DFT results

Q: What does DFT (r2SCAN) give for TmRh4Al in I4/mmm (remark: 4f moments left out)?
A: The magnetization M is 0.0 μB/atom.

Task: estimate the r2SCAN+rVV10 result for CuTh2Te6 in Pm, no. 6.
Answer: magnetization M 0.0 μB/atom

Task: estimate the DFT (r2SCAN) result for CaMg(PO4)F in C2/c.
Answer: magnetization M 0.0 μB/atom

Task: estimate the r2SCAN+rVV10 result for CuTe2I in P21/c, no. 14.
Answer: magnetization M 0.0 μB/atom

Q: What does DFT (r2SCAN) give for Rb3LuGe3O9 in P63/mmc, no. 194?
A: The magnetization M is 0.0 μB/atom.

Task: estimate the r2SCAN+rVV10 result for NaTlCl2 in Fd-3m, no. 227.
Answer: magnetization M 0.0 μB/atom

Task: estimate the r2SCAN+rVV10 result for Sb2Si3O9 in P63/m, no. 176.
Answer: magnetization M 0.0 μB/atom

Task: estimate the DFT-PBEsol result for LuRh3B2 in P6/mmm, no. 191.
Answer: magnetization M 0.0 μB/atom